According to rev-vdW-DF2, monoclinic HfTa2Nb3N6 in Pm has an electronic DOS in a window of about ±0.4 eV centered on the Fermi energy of 0.270 states/eV per atom. At the PBE+D3(BJ) level, a neutral Ta-on-W antisite in TaWSSe3 in P3m1 (24-atom cell) shows an electronic DOS in a window of about ±0.4 eV centered on the Fermi energy of 0.473 states/eV per atom. According to DFT-PBE, an Ag-for-Na substitution in cubic ordered Na0.5Li0.5Pt2 in F-43m (1 in 4) has an electronic DOS in a window of about ±0.4 eV centered on the Fermi energy of 0.425 states/eV per atom. At the DFT-PBE level, Ag2Ta2S3Te3 in Amm2 shows an electronic DOS in a window of about ±0.4 eV centered on the Fermi energy of 0.186 states/eV per atom. At the DFT-PBE level, a neutral native Al interstitial in monoclinic ordered Ga0.125Al0.875As in C2/m (32-atom cell) shows an electronic DOS in a window of about ±0.4 eV centered on the Fermi energy of 0.208 states/eV per atom. At the DFT-r2SCAN level, Al substituting for Ge in WGeSi in I4mm (20% Al) (remark: doubtful: the average over energy may be far from the value at the Fermi level itself, and can even change the other way) shows an electronic DOS in a window of about ±0.4 eV centered on the Fermi energy of 0.211 states/eV per atom. At the PW91 level, an In-for-Si substitution (site 2 of 2) in trigonal SnSi2Ge3 in P3m1 (1 in 8) shows an electronic DOS in a window of about ±0.4 eV centered on the Fermi energy of 0.133 states/eV per atom. At the DFT-PBEsol level, Pd substituting for Rh in Zr2Rh in I4/mcm (1 in 8) shows an electronic DOS in a window of about ±0.4 eV centered on the Fermi energy of 1.241 states/eV per atom. According to PBE+D3(BJ), a Bi-for-Hg substitution in tetragonal Ba2CuHgS4 in P4/mmm (1 in 4) (remark: doubtful) has an electronic DOS in a window of about ±0.4 eV centered on the Fermi energy of 0.209 states/eV per atom. According to DFT-PBE, a neutral Si-on-Sn antisite defect (next to 2 Si and 2 Sn) in triclinic ordered Sn0.375Si0.625 in P1 (32-atom cell) has an electronic DOS in a window of about ±0.4 eV centered on the Fermi energy of 0.139 states/eV per atom. According to LAK, a Te-for-S substitution (next to 3 Nb) in trigonal NbSnS4 in P-3m1 (1 in 16) has an electronic DOS in a window of about ±0.4 eV centered on the Fermi energy of 0.293 states/eV per atom. At the PBE+D3(BJ) level, monoclinic ordered Sn0.5Ge0.4Si0.1 in Cm shows an electronic DOS in a window of about ±0.4 eV centered on the Fermi energy of 0.098 states/eV per atom. At the revPBE level, trigonal BaCaMg8Y2 in P3m1 shows an electronic DOS in a window of about ±0.4 eV centered on the Fermi energy of 0.875 states/eV per atom. According to DFT-PBE, a neutral Al-on-Sn antisite defect in rhombohedral Ti4Mo2AlSn in R-3m (32-atom cell) has an electronic DOS in a window of about ±0.4 eV centered on the Fermi energy of 0.645 states/eV per atom. At the optB88-vdW level, monoclinic calcium triphosphide in C2/m shows an electronic DOS in a window of about ±0.4 eV centered on the Fermi energy of 0.048 states/eV per atom. At the DFT-PBE level, a Br-for-S substitution (next to 4 Hf and 1 Zr) in tetragonal HfZrGe2S2 in P4mm (1 in 8) shows an electronic DOS in a window of about ±0.4 eV centered on the Fermi energy of 0.253 states/eV per atom. According to SCAN, a neutral vacancy on the Si sublattice (10-fold site) in orthorhombic ZrTa2Si6 in C222 (36-atom cell) has an electronic DOS in a window of about ±0.4 eV centered on the Fermi energy of 0.306 states/eV per atom. At the rSCAN level, a Cd-for-Cu substitution in tetragonal AgCu in P4/nmm (25% Cd) shows an electronic DOS in a window of about ±0.4 eV centered on the Fermi energy of 0.268 states/eV per atom. According to DFT-r2SCAN, substitutional Pd in elemental silver (6.25% Pd) has an electronic DOS in a window of about ±0.4 eV centered on the Fermi energy of 0.268 states/eV per atom. At the DFT-r2SCAN level, a Zr-for-Ta substitution (next to 7 Ge and 3 Si) in monoclinic Ta3Ge5Si in C2 (1 in 9) shows an electronic DOS in a window of about ±0.4 eV centered on the Fermi energy of 0.290 states/eV per atom. According to DFT-PBEsol, a Nb-for-Ta substitution in orthorhombic tantalum trialuminide in Cmmm (1 in 9) has an electronic DOS in a window of about ±0.4 eV centered on the Fermi energy of 0.488 states/eV per atom. According to DFT-PBE, rhombohedral ordered YTe0.5Se0.5 in R-3m has an electronic DOS in a window of about ±0.4 eV centered on the Fermi energy of 0.432 states/eV per atom. At the DFT-PBE level, tetragonal LiAgSnSb2 in P-4m2 shows an electronic DOS in a window of about ±0.4 eV centered on the Fermi energy of 0.212 states/eV per atom. According to DFT-PBEsol, a B-for-C substitution in trigonal Ta4CN in P-3m1 (1 in 4) has an electronic DOS in a window of about ±0.4 eV centered on the Fermi energy of 0.330 states/eV per atom. According to DFT-PBEsol, a Sn-for-Zr substitution in rhombohedral HfZrCN in R3m (1 in 7) has an electronic DOS in a window of about ±0.4 eV centered on the Fermi energy of 0.249 states/eV per atom. At the optB88-vdW level, a Fe-for-Nb substitution in D0a NbNi3 (1 in 8) shows an electronic DOS in a window of about ±0.4 eV centered on the Fermi energy of 0.717 states/eV per atom, a spin polarization near the Fermi level of -4.21 %, a total spin magnetic moment of the cell of 3.4 μ_B and a largest atomic spin magnetic moment of 2.697 μ_B. According to DFT-r2SCAN, Nb2CN in P4/mmm has an electronic DOS in a window of about ±0.4 eV centered on the Fermi energy of 0.416 states/eV per atom. At the r2SCAN+SOC level, hexagonal LaRu3B2 in P6/mmm shows an electronic DOS in a window of about ±0.4 eV centered on the Fermi energy of 0.710 states/eV per atom. According to DFT-PBEsol, a neutral vacancy on the B sublattice (site 1 of 2) in trigonal GaBSb2 in P3m1 (32-atom cell) has an electronic DOS in a window of about ±0.4 eV centered on the Fermi energy of 0.173 states/eV per atom. According to DFT-PBEsol, hexagonal Fe3Rh3SiGe2 in P-6 has an electronic DOS in a window of about ±0.4 eV centered on the Fermi energy of 0.810 states/eV per atom, a spin polarization near the Fermi level of -60.81 % and a largest atomic spin magnetic moment of 2.609 μ_B. According to WC, a vanadium-for-Ti substitution in anti-CdI2-type dititanium oxide (12.5% V) has an electronic DOS in a window of about ±0.4 eV centered on the Fermi energy of 0.495 states/eV per atom. According to PW91, Ta substituting for Nb in δ′-NbN in P63/mmc (25% Ta) has an electronic DOS in a window of about ±0.4 eV centered on the Fermi energy of 0.203 states/eV per atom.